DFT results

## ScInO3 (001) surface (space group C2/m), d_slab = 6.6 Å
GGA-PBEsol results
ionization energy: 6.53 eV

## Al2InP3 (11-20) surface (space group P3m1), d_slab = 6.0 Å
GGA-PBE results
ionization energy: 5.52 eV

## Pb2SeSO6, two-dimensional (2D) nanosheet
r2SCAN meta-GGA results
remark: doubtful
ionization energy: 5.97 eV

## Si2CGe (11-20) surface (space group P3m1), d_slab = 7.0 Å
GGA-PBE results
ionization energy: 4.60 eV

## 6R-lead(II) iodide, two-dimensional (2D) nanosheet, 1 monolayer
r2SCAN+D3(BJ) results
ionization energy: 6.61 eV

## Ga2GeSiO7 (010) surface (space group Cm), d_slab = 12.4 Å
GGA-PBE results
ionization energy: 7.47 eV

## CdSiCTe (11-20) surface (space group R3m), d_slab = 5.8 Å
WC results
ionization energy: 5.19 eV

## PbSrF4 (11-20) surface (space group R-3m), d_slab = 8.4 Å
DFT-LDA results
ionization energy: 6.71 eV